Simulation summary

Formula & System & Method & Remark & Result \\
\hline
bare Ta(110) & ordered monolayer of the carboxylic acid C13H10O2 (R-COOH → RCOO* + ½ H2, R = biphenyl-4-yl) & optB88-vdW on rev-vdW-DF2 geometries & this kind of calculation missed its lab check; at one density or more, a carboxylate has bent over, and binds through its carbon too & packing density with the lowest energy per molecule among 3.72, 4.35 and 5.21 3.72 molecules/nm² \\
pristine (111) facet of Pt & ordered monolayer of the sulfonic acid C10H5F17O3S (R-SO3H → RSO3* + ½ H2, R = 1H,1H,2H,2H-perfluorodecyl) & r2SCAN+rVV10 on rev-vdW-DF2 geometries & this kind of calculation missed its lab check; at one density or more, includes a rearrangement of the surface & packing density with the lowest energy per molecule among 2.5, 3 and 3.75 3.75 molecules/nm² \\
uncoated rutile-phase TiO2(110) & ordered monolayer of the thiol C12H23F3S (R-SH → RS* + H*, R = 12,12,12-trifluorododecyl, H* on a surface anion) & rev-vdW-DF2 & this kind of calculation missed its lab check; sensitive to the slab's thickness; at one density or more, not every molecule is bonded to the surface; at one density or more, protons moved, so the layer isn't quite the equation's product & packing density with the lowest energy per molecule among 2.61, 3.49 and 3.92 2.61 molecules/nm² \\
uncovered (0001) surface of the hexagonal phase of La2O3 & ordered monolayer of the phosphonic acid C8H19O3P (R-PO(OH)2 → RPO3H* + H*, R = octyl, H* on a surface anion) & BEEF-vdW on rev-vdW-DF2 geometries & this kind of calculation missed its lab check; at one density or more, protons moved, so the layer isn't quite the equation's product; at one density or more, includes a rearrangement of the surface & packing density with the lowest energy per molecule among 2.99, 3.74 and 4.99 3.74 molecules/nm² \\
pristine (111) facet of Ir & ordered monolayer of the carboxylic acid C7H6O2 (R-COOH → RCOO* + ½ H2, R = phenyl) & BEEF-vdW on rev-vdW-DF2 geometries & this kind of calculation missed its lab check & packing density with the lowest energy per molecule among 3.93, 4.49 and 5.24 3.93 molecules/nm² \\
pristine (110) facet of Mo & ordered monolayer of the alcohol C10H5F17O (R-OH → RO* + ½ H2, R = 1H,1H,2H,2H-perfluorodecyl) & r2SCAN+rVV10 on rev-vdW-DF2 geometries & this kind of calculation missed its lab check & packing density with the lowest energy per molecule among 2.38, 2.86 and 3.58 3.58 molecules/nm² \\
bare tetragonal SrTiO3(001), TiO2-ended & ordered monolayer of the sulfonic acid C6H6O3S (R-SO3H → RSO3* + H*, R = phenyl, H* on a surface anion) & BEEF-vdW on rev-vdW-DF2 geometries & this kind of calculation missed its lab check & packing density with the lowest energy per molecule among 2.2, 3.3 and 4.95 3.30 molecules/nm² \\
clean (110) facet of RuAl & ordered monolayer of the amine C18H39N (R-NH2 → RNH2*, R = octadecyl) & optB88-vdW on rev-vdW-DF2 geometries & this kind of calculation missed its lab check; r2SCAN+rVV10's magnetism here may be an artefact & packing density with the lowest energy per molecule among 3.19, 3.99 and 5.32 3.19 molecules/nm² \\